Computed values

crystal, case, theory, remark, theoretical mean energy of the lowest majority-spin Mn d level in the gap above the valence band edge [eV], theoretical bottom of the lowest majority-spin Mn d level in the gap (above the valence band edge) [eV], theoretical upper edge of the lowest majority-spin Mn d impurity band in the gap above the valence band edge [eV], percentage occupation of the lowest majority-spin Mn d-derived level in the band gap [%], share on Mn of the lowest majority-spin Mn d level in the gap [%]
3C-SiC (F-43m) with Mn on 3.12% of the Si sites (1.5×10²¹ cm⁻³), "periodic array of neutral dopants, at the undoped r2SCAN lattice, no spin-orbit coupling", TASK on r2SCAN geometries, not checked against measurements, 1.38, 1.20, 1.59, 52, 44